Simulation summary

According to RPBE, a single Hf adatom at a B step (with a triangular microfacet) of Pt(111) (remark: the same calculation in r2SCAN+rVV10 missed its lab check on barriers; a lower route may have been missed; the adatom is metastable, as it's lower once it enters or rearranges the surface) has a hopping barrier on the upper terrace of 0.168 eV and a Ehrlich-Schwoebel barrier by a hop (descent saddle less terrace saddle) of 0.942 eV.